Formula	Symmetry	Functional	Static dielectric constant	measured
rhombohedral CsPbF3	-	r²SCAN+rVV10	12.4	-
orthorhombic KNO2	Imm2, orthorhombic	r²SCAN	4.1	KNO2 (phase not stated): static permittivity 25 (305 K)
orthorhombic Tl3InCl4	Pmm2, orthorhombic	r²SCAN+rVV10	39.9	-
rhombohedral KNb(BO3)2	R-3c, rhombohedral	r²SCAN+rVV10	11.4	-
hexagonal SrHgO2	P63/mmc, hexagonal	HSE	6.8	-
orthorhombic BaS2O3	Pnma, orthorhombic	HSE	15.2	-
hexagonal CsCuTe	P63/mmc, hexagonal	r²SCAN+rVV10	8.9	-
trigonal ZnIn2SnTe4	P3m1, trigonal	r²SCAN+rVV10	16.0	-
η-AlF3	-	r²SCAN+rVV10	3.5	AlF3 (R-3c): static permittivity 6
cubic Sr2CoTaO6	Fm-3m, cubic	r²SCAN	20.7	-
orthorhombic Sr(N3)2	Ccce, orthorhombic	r²SCAN	6.5	Sr(N3)2 (Fddd): static permittivity 8.3
orthorhombic Na2WSe4	Pnma, orthorhombic	r²SCAN+rVV10	7.8	-